At the r2SCAN+rVV10 level, the reaction O-H* + GaCl3 → O-GaCl2* + HCl on amorphous SiO₂ with 4.1 OH per 100 Å² of surface (1.45 nm² cell) (remark: this method missed its lab check on barriers; one patch of a glass that a learned potential made; the reference surface relaxed to a lower form; the slab has a lower form) shows a transition-state energy referenced to the reactants at infinite separation of -0.58 eV.
According to optB88-vdW//r2SCAN+rVV10, the reaction HfCp(OMe)3 → Hf(C5H5)(OMe)2* + OMe* (HfCp(OMe)3 = (cyclopentadienyl)trimethoxohafnium) at a full inhibitor layer of acetic acid (bound by AcOH → C2H3O2* + ½ H2; 7.6 per nm²) on bare Ru(0001) (1.57 nm² cell) (remark: not checked against measurements; from a constrained structure, not a true saddle; the inhibitors move aside, over an unknown barrier) has a transition-state energy referenced to the reactants at infinite separation of 3.71 eV, an Ea from the adsorbed state of 4.40 eV and a TS energy on the inhibited surface relative to that on the uninhibited surface, each at its best site of 5.63 eV.
According to optB88-vdW//r2SCAN+rVV10, the reaction N-H* + MoCl5 → N-MoCl4* + HCl at a full inhibitor layer of 1,2,4-triazole (bound by triazole + NH2* → C2H2N3* + NH3; 3.4 per nm²) on a-Si₃N₄ slab terminated by NH₂ (4.3 nm⁻²) and NH (4.3 nm⁻²) (1.16 nm² cell) (remark: not checked against measurements; its edge-sharing tetrahedra may be unusually reactive; one patch of a glass that a learned potential made; the slab has a lower form) has a transition-state energy referenced to the reactants at infinite separation of 1.35 eV, an Ea from the adsorbed state of 2.92 eV, a TS energy on the inhibited surface relative to that on the uninhibited surface, each at its best site of 2.37 eV, a final-state energy with products adsorbed, relative to reactants at infinite separation of 0.34 eV and an energy of the separated products relative to the separated reactants of 0.02 eV.
According to optB88-vdW//r2SCAN+rVV10, the reaction [C4H12NSi]* + Mo(MeCp)(CO)2(NO) → [C4H12NSi]Mo(MeCp)(CO)(NO)* + CO (Mo(MeCp)(CO)2(NO) = dicarbonyl(methylcyclopentadienyl)(nitrosyl)molybdenum) at a full inhibitor layer of bis(dimethylamino)dimethylsilane (bound by SiMe2(NMe2)2 + H* → SiC4H12N* + C2H7N; 1.8 per nm²) on amorphous Al2O3 with 7.2 OH per nm² (1.11 nm² cell) (remark: not checked against measurements; an unconfirmed saddle; one patch of a glass that a learned potential made; the slab has a lower form) has a transition-state energy referenced to the reactants at infinite separation of 1.14 eV and an Ea from the adsorbed state of 1.97 eV.
According to r2SCAN+rVV10, the reaction Mo(PhEt)2 → C16H19Mo* + H* (by C-H scission; Mo(PhEt)2 = bis(ethylbenzene)molybdenum) at a full inhibitor layer of 3-hexyne (bound by hexyne → C6H9* + ½ H2; 3.4 per nm²), less one molecule per cell, on bare W(110) (1.48 nm² cell) (remark: not checked against measurements; a structure isn't fully relaxed) has a transition-state energy referenced to the reactants at infinite separation of -0.20 eV, a TS energy on the inhibited surface relative to that on the uninhibited surface, each at its best site of 3.70 eV and a final-state energy with products adsorbed, relative to reactants at infinite separation of -1.28 eV.
At the optB88-vdW//r2SCAN+rVV10 level, the reaction ZrCl4 → ZrCl3* + Cl* on amorphous HfO₂ with 6.7 OH per 100 Å² of surface (1.19 nm² cell) (remark: r2SCAN+rVV10 missed its lab check on barriers; one patch of a glass that a learned potential made) shows a transition-state energy referenced to the reactants at infinite separation of -1.57 eV.